First-principles data

GaTi4N2(20-23) surface (space group P6_3/mmc)
functional: r2SCAN
surface formation energy: 2.04 J/m2

CdAg2SiSe3S (space group Cm)
functional: r2SCAN+rVV10
computed minimum vertical gap between the valence and conduction bands: 1.03 eV

V2TiO7 (space group Pa-3), In_{Ti}
functional: the study of a defect (r2SCAN, along one configuration coordinate)
full width at half maximum of the defect emission at 300 K: 0.63 eV
Huang–Rhys parameter S of the defect center: 11.4

Ni3AlO6 (space group P-3m1)
functional: r2SCAN
bulk modulus K: 173 GPa